Computed values

crystal, system, method, remark, E_vert(+1 → 0) − EV in 4H-SiC [eV], relaxation energy after the vertical transition from charge +1 to 0 [eV], E_vert(0 → +1) − EV in 4H-SiC [eV], relaxation energy after the vertical transition from charge 0 to +1 [eV], "offset ΔQ of the potential energy minima in the configuration coordinate diagram, +1/0 [amu^½ Å]"
interstitial O near the interface of SiO2 on 4H-SiC(1-100), "0.1 Å into the amorphous SiO2 from interface 2, bonded to 1 C + 2 Si at charge +2, bonded to 2 Si at charge -2", HSE06 hybrid DFT, one site in one model; this method missed its lab check; includes rebonding, 3.04, 2.05, -0.09, 1.08, 6.3